formula & system & theory & remark & mean Bader charge of the interlayer's Ta atoms [e] & mean Bader charge of the interlayer's N atoms [e] \\
\hline
CsCl-type RuAl(110) / about 10 Å of melt-quenched Ta2N / CsCl-type RuAl(110) junction & energetically most favorable of 3 small supercell samples, bottom-to-top layer order, in-plane alignment with close-packed rows parallel & r2SCAN & a learned potential made the glass; the film has at least partly crystallized & 1.00 & -1.77 \\
fcc Rh(111) / melt-quenched TaN (≈ 20 Å) / fcc Rh(111) trilayer & minimum-energy sample among 3 small ones, layers listed bottom up, close-packed directions aligned, leads in twin orientation & r2SCAN & a learned potential made the glass & 1.81 & -1.68 \\